DFT results

r2SCAN predicts that orthorhombic CoCu4Al7 (#35) has a cell parameter a of 4.644 angstrom, a b-axis lattice constant of 8.347 angstrom, a c of 8.519 angstrom, a crystal density of 5.048 g/cm³, a ⟨dNN⟩ of 2.404 angstrom and a min. Cu–1NN distance of 2.322 angstrom.

r²SCAN+SOC predicts that cubic AuBiAs (#198) has an electronic DOS in a window of about ±0.4 eV centered on the Fermi energy of 0.436 states/eV per atom.

MACE-MPA-0 (machine-learned potential) predicts that trigonal CdCo7O8 (#156) (remark: not the ground state) has a Hill shear modulus of 39.70 GPa, a VRH-averaged elastic modulus E of 109.3 GPa, a second-order elastic constant C11 of 206.3 GPa, a second-order elastic constant C12 of 121.6 GPa, a second-order elastic constant C13 of 114.9 GPa and a second-order elastic constant C33 of 215.6 GPa.

LDA predicts that orthorhombic SnSTe (#24) (remark: doubtful: it relaxed to a cell whose proportions differ from the given one's by over 8%) has an atomic volume of 31.0 Å³ per atom.